Calculated properties

Crystal	Functional	Remark	ΔE for moving the solute from its most stable bulk Cu site to the segregation site (negative = downhill) [eV]
Pt grain-boundary diffusion in fcc Cu along the Σ5 (310)[001] symmetric tilt boundary	r2SCAN	this method missed its lab check	-0.37